First-principles data

At the HSE06 ΔSCF on r2SCAN geometries level, Sn on Ga's site in β-Ga2O3 (C2/m) (charge +1, on the Ga site with 6 O at 1.94 to 2.07 Å, atom: O with 2 Ga at 1.86 to 1.98 Å and 1 Sn at 2.03 Å, 2.0 Å from the defect) (remark: such values missed their lab check) shows an O 1s binding energy shift with respect to the corresponding site in the pristine bulk of 0.76 eV and an O 1s core-level binding energy shift relative to the average over O sites in the perfect crystal of 0.53 eV.
At the ωB97M-V/SMD//B3LYP-D4 level, the reaction in which H<sub>2</sub>PO<sub>4</sub>⁻ helps water split the Si–N bond of the silicon nitride model fragment Si(NH<sub>2</sub>)<sub>2</sub>(OH)-NHSiH<sub>3</sub> in an aqueous medium (explicit solvation by 3 further H2O, 1 mol dm⁻³ etchant, by an associative mechanism) (remark: this method missed its lab check; probably overstates the barrier, as another protonated group would leave first; ωB97M-V's Si-N barriers are far below those from measured etch rates) shows an activation free energy at 25 °C (largest rise from the reactants or any earlier minimum) of 49.5 kJ mol⁻¹ and a log10 of the Eyring rate constant per bond (s⁻¹) at 25 °C and 1 M etchant of 4.1.
According to r2SCAN on HSE06 geometries, Al<sub>Si</sub> in 4H-SiC (4H polytype, charge 0, spin 1/2, on the hexagonal site of Si, about C1 symmetry, nucleus: Si with 4 C at 1.85 to 1.90 Å, 1.85 Å from the atom with the most spin, mean of 2 alike) (remark: the cell is far too small for this state; sensitive to the k-mesh) has a local spin population from Voronoi analysis of 0.000 electrons.
According to LAK on r2SCAN geometries, a Ga atom (bonded to 5 O; 2.77 Å from the defect) at interstitial H (charge -1; as a hydroxyl; nearest metals Zn at 2.4 Å, Ga at 2.5 Å, Ga at 2.6 Å, In at 2.8 Å and Ga at 2.8 Å) in amorphous mixed oxide of indium, gallium and zinc in the atomic proportions 2:1:2 (remark: such values missed their lab check; a learned potential made the glass; the structure isn't a minimum in HSE06; it may ionize in a larger cell; metals trap two of the electrons, and in HSE06 such forms are almost never as stable as charge +1; includes a lasting rearrangement of the glass) has a C_Q(⁷¹Ga) of 7.8 MHz.
At the binary-encounter-Bethe (BEB) theory on Hartree-Fock orbitals with an ωB97M-V threshold level, gaseous InMe2(dmae) (name: (2-dimethylaminoethoxo)dimethylindium) (remark: not checked against measurements) shows a Maxwellian electron-impact ionization rate coefficient at T<sub>e</sub> = 2 eV of 6e-16 m³/s, a Maxwellian electron-impact ionization rate coefficient at T<sub>e</sub> = 3 eV of 4.4e-15 m³/s, a Maxwellian electron-impact ionization rate coefficient at T<sub>e</sub> = 5 eV of 2.8e-14 m³/s and a Maxwellian electron-impact ionization rate coefficient at T<sub>e</sub> = 10 eV of 1.5e-13 m³/s.
According to r2SCAN+rVV10, a Pca2_1 HfO<sub>2</sub> (011) slab in vacuum (4 cation layers) (polar c axis, 1×2 supercell, 1 O²⁻ added to the positive surface and as many removed from the negative surface per 74 Å² cell, surfaces labeled by the as-cut polarization) (remark: not checked against measurements; the film left that phase as it relaxed, and what it became depends on the search) has a mean bond length of oxygen with 2 cation neighbours on the negatively polarised face of 2.04 Å, an average partial charge (Bader) of O with cation coordination number 2 at the negative polar surface of -1.33 e, a mean bond length of oxygen with 3 cation neighbours on the negatively polarised face of 2.12 Å and an average partial charge (Bader) of O with cation coordination number 3 at the negative polar surface of -1.31 e.
According to RPBE//rev-vdW-DF2, the reaction Al(CH3CH(CH2)CH3)* + H* → Al* + CH3CH(CH3)CH3* on Al-terminated Al3Ti(110) (remark: this method puts whole depositions too far uphill) has a ΔE<sub>rxn</sub> (species adsorbed separately) of -0.28 eV.
According to ωB97M-V//ωB97X-D3(BJ), the gas-phase dissociative electron attachment e⁻ + MoO2(OEt) → MoO(OEt)⁻ + O (remark: not checked against measurements) has a thermochemical threshold at 0 K of 5.16 eV.